the (010) ordered Ga₀.₅Al₀.₅N surface in Cm, no. 8 (6.3 Å thick film) was studied in rev-vdW-DF2 (remark: doubtful: it includes the strain energy of another functional's geometry), where its surface energy equals 2.22 J/m2.
Within r2SCAN meta-GGA, the (112̄0) IrNi₂Sb₆ surface in P3̄1m, no. 162 (13.3 Å thick film) is found to have a work function of 4.76 eV.
ordered HfSSe₀.₅Te₀.₅ in P1, no. 1 was studied in HSE06+D3(BJ), where its density of states within about 0.4 eV of the Fermi level equals 0.100 states/eV per atom.
A (0001) slab of Li₂NiO₂ (roughly 10 angstroms thick) was studied in PBEsol+SOC, where its largest spin moment on one atom equals 1.490 μB and its largest orbital moment on one atom, in size equals 0.134 μB.
Within r2SCAN meta-GGA, Cl substituting for Te (site 1 of 5) in Hf3ZrSe3Te5 in P3m1 (1 in 20) (remark: doubtful: it includes the strain energy of another functional's geometry) is found to have a substitution energy of -1.09 eV.
Sr₃Nb₄O₁₂ in Im3̄, no. 204 was studied in optB88-vdW, where its density of states within about 0.4 eV of the Fermi level equals 0.174 states/eV per atom.
Within PET-OMat-S (machine-learned potential), L12 PtNi₃ in Pm3̄m, no. 221 is found to have a volume of 12.1 Å³/atom.
Fe₄Co in P3̄m1, no. 164 was studied in MACE-MPA-0 (machine-learned potential), where its energy of formation equals 0.12 eV/atom.
Within DFT (PBEsol), Fe₅Ga in Cmmm, no. 65 is found to have a calculated band gap of 0.00 eV.
Within r2SCAN meta-GGA, the (100) Hf₂PdSi₂ surface in C2/m, no. 12 (4.5 Å thick film) is found to have a mean distance to the nearest neighbour of 2.555 Å, a distance between the film's outermost nuclei of 3.501 Å and a shortest distance between two atoms of 2.437 Å.
The (11-20) surface of CaAuSb in P63mc (7.0 Å film) was studied in TASK, where its electron affinity equals 3.00 eV.
Within DD-RSH-CAM, the Mg(Zn) defect (site 1 of 2) in HgZn₂S₃ in R3m, no. 160 (sublattice concentration 1/8) is found to have a calculated widest gap near the Fermi level of 2.212 eV and a calculated gap between filled and empty levels of 2.212 eV.